At the PBEsol level, VNbS4 [P-6m2, hexagonal] shows a density of states within about 0.2 eV of the Fermi level of 0.654 states/eV per atom, a spin polarisation near the Fermi level of -16.85 % and a largest spin moment on one atom of 0.785 μB. According to PBEsol, W has a density of states within about 0.2 eV of the Fermi level of 0.460 states/eV per atom, a mean Fermi velocity of 8.081 10⁵ m/s, a shear modulus (Hill average) of 158.6 GPa, a Young's modulus (Hill average) of 409.6 GPa, an elastic constant C11 of 552.1 GPa and an elastic constant C12 of 214.1 GPa. As measured, it has a shear modulus of 157 GPa (polycrystal, 298 K), a Young's modulus of 410 GPa (bcc), a C11 of 523 GPa (single crystal, 293 K) and a C12 of 204.4 GPa (bcc, 298 K). According to LDA, RhNi2Cu [Cmmm, orthorhombic] has a density of states within about 0.2 eV of the Fermi level of 1.531 states/eV per atom, a mean Fermi velocity of 2.360 10⁵ m/s and a largest spin moment on one atom of 0.121 μB. At the LDA level, TiN (uniaxially strained by -1.5% along [001]) shows a density of states within about 0.2 eV of the Fermi level of 0.385 states/eV per atom, a mean Fermi velocity of 7.566 10⁵ m/s, an energy relative to the unstrained cell of 4.553 meV/atom and a uniaxial stress, positive in tension of -10.98 GPa. According to PBE, Nb2AlC MAX phase (biaxially strained by -1% in the (11-20) plane) has a density of states within about 0.2 eV of the Fermi level of 0.400 states/eV per atom, an energy relative to the unstrained cell of 3.077 meV/atom and a mean in-plane stress, positive in tension of -3.469 GPa. At the r2SCAN level, ordered Na0.5Li0.5ScTe2 [P4/mmm, tetragonal] (remark: doubtful) shows a density of states within about 0.2 eV of the Fermi level of 0.080 states/eV per atom. According to r2SCAN, ordered Ge0.125Si0.875 [R3, rhombohedral] ((0001) biaxial strain, ε∥ = -1.5%, ε⊥ = 0) (remark: doubtful) has a density of states within about 0.2 eV of the Fermi level of 0.086 states/eV per atom. At the revPBE level, A15 Ta shows a density of states within about 0.2 eV of the Fermi level of 0.924 states/eV per atom and an energy relative to the bcc structure of 19.37 meV/atom.